Simulation summary

| Compound | System | Method | Remark | Result |
|---|---|---|---|---|
| Σ83 (119)[1-10] symmetric tilt grain boundary in rock-salt HfN | - | GGA-PBEsol | not checked against measurements; the cut leaves faces that lie above the crystal's plain ones; may depend on the cell's size | work of separation 2.38 J m⁻² |
| the (21-34) twin boundary in hcp Ti | - | r²SCAN | not checked against measurements; r2SCAN puts another bulk phase lower; the boundary is a wide layer | work of separation 3.43 J m⁻² |
| the Σ3 (771)/(113)[1-10] asymmetric tilt grain boundary in fcc Ag | - | r²SCAN | not checked against measurements | work of separation 1.89 J m⁻² |
| (336̄1) twin interface in MoP (WC type) | - | r²SCAN | not checked against measurements | work of separation 3.09 J m⁻² |
| (431) twin boundary in C11b-structured MoSi₂ | - | r²SCAN | not checked against measurements | work of separation 3.14 J m⁻² |
| Σ43 (335)[1-10] symmetric tilt grain boundary in rock-salt TiC | - | r²SCAN | not checked against measurements | work of separation 5.06 J m⁻² |
| the MnP-type NiSi(010) / 7 B atoms per nm² / MnP-type NiSi(010) junction | listed from the bottom up, close-packed rows parallel | r²SCAN | this method missed its lab check; an idealized interface | smallest work of separation among the possible fracture planes 3.43 J m⁻² |
| the Σ5 (001) twist grain boundary in rock-salt MgO | - | GGA-PBEsol | not checked against measurements; the cut leaves faces that lie above the crystal's plain ones | work of separation 1.08 J m⁻² |
| Σ29 (423)[11-2] symmetric tilt grain boundary in CsCl-type NiAl | - | RPBE | not checked against measurements | work of separation 2.50 J m⁻² |
| Σ73 (11 -3 4)[11-2] symmetric tilt grain boundary in bcc Mo | - | RPBE | not checked against measurements | work of separation 3.89 J m⁻² |
| the Σ59 (7-13)[11-2] symmetric tilt grain boundary in CsCl-type IrAl | - | GGA-PBEsol | not checked against measurements | work of separation 3.66 J m⁻² |
| the Σ29 (423)[11-2] symmetric tilt grain boundary in diamond-cubic Ge | - | GGA-PBEsol | not checked against measurements; a lower structure may exist; the work of separation may be too high; may not be converged; may depend on the cell's size | work of separation 1.62 J m⁻² |
| the (43-72) twin boundary in hcp Ru | - | RPBE | not checked against measurements | work of separation 4.27 J m⁻² |
| interface between Al- and Al₂-terminated θ-CuAl₂(110) slabs with 11.5 interfacial C atoms per nm² | sequence from the lowest layer up, close-packed atomic rows parallel to each other | RPBE | the same calculation in r2SCAN missed its lab check; an idealized interface; the parted faces rebuild; a lower structure may exist | smallest work of separation among the possible fracture planes 1.71 J m⁻² |
| Σ39 (752)[-111] symmetric tilt grain boundary in bcc Nb | - | GGA-PBEsol | not checked against measurements | work of separation 3.89 J m⁻² |
| fcc Al Σ3 (557̄)/(1̄1̄3) [11̄0] asymmetric tilt grain boundary | - | RPBE | not checked against measurements; a lower structure may exist | work of separation 1.32 J m⁻² |
| Σ33 (225)[1-10] symmetric tilt grain boundary in diamond-cubic Si | - | GGA-PBEsol | not checked against measurements | work of separation 2.41 J m⁻² |
| Σ31 (7-32)[11-2] symmetric tilt grain boundary in fcc Ir | - | GGA-PBEsol | not checked against measurements | work of separation 4.96 J m⁻² |
| the Σ5 (430)/(100)[001] asymmetric tilt grain boundary in fcc Cu | - | RPBE | not checked against measurements | work of separation 1.95 J m⁻² |
| the Σ21 (111) twist grain boundary in diamond-cubic C | - | GGA-PBEsol | not checked against measurements; the cut leaves faces that lie above the crystal's plain ones | work of separation 7.95 J m⁻² |
| Σ97 (978)[11-2] symmetric tilt grain boundary in bcc Ta | - | GGA-PBEsol | not checked against measurements; may depend on the cell's size | work of separation 4.55 J m⁻² |
| Σ3 (110) twist grain boundary in rock-salt TiN | - | GGA-PBEsol | not checked against measurements | work of separation 3.26 J m⁻² |
| Σ5 (310)[001] symmetric tilt grain boundary in L12 Al3Sc | - | r²SCAN | not checked against measurements | work of separation 2.34 J m⁻² |
| Σ11 (554)/(-1-18)[1-10] asymmetric tilt grain boundary in bcc W | - | r²SCAN | not checked against measurements | work of separation 5.28 J m⁻² |